First-principles data

| Compound | Symmetry | Case | Theory | Remark | Result |
|---|---|---|---|---|---|
| B2 CaCd | #221 | - | PBEsol | - | volume per atom 26.8 A^3/atom |
| InGaPAs(11-20) | #156 | 4.1 Å slab | PBE | doubtful: it includes the strain energy of another functional's geometry | specific surface energy 0.42 J/m^2 |